Crystal & Space group & Theory & Result \\
\hline
tetragonal lanthanum niobium oxide (LaNbO$_4$) & No. 88 & DFT (r2SCAN) & magnetic moment per atom 0.00 μB per atom \\
cubic intermetallic ThTl$_3$ & No. 221 & DFT (r2SCAN) & magnetic moment per atom 0.00 μB per atom \\
Y2TeS2 & Immm & r²SCAN+rVV10 & bulk modulus B$_0$ 52 GPa \\
tetragonal samarium bismuth oxide (Sm$_8$Bi$_3$O$_9$) & No. 119 & DFT (r2SCAN) & photon-energy span of the optically clear window above the lowest-lying plasmon mode 0.63 eV; energy width of the hyperbolic regime 1.72 eV; CIELAB chroma C*$_{ab}$ 41; CIELAB L* 46; red–green coordinate a* 41; b* color value (+ yellow, − blue) -1 \\